- (11-20)-oriented NaRhSe2 surface (space group R-3m), 9.4 Å film: PBEsol surface energy per unit area 0.91 J m-2
- AuCr4GaS8 (space group F-43m), neutral chromium-site vacancy, 28-atom cell: r2SCAN (remark: not the ground state) mean outward relaxation of the nearest neighbours around the defect 0.065 Å, maximum atomic displacement in the host lattice 0.193 Å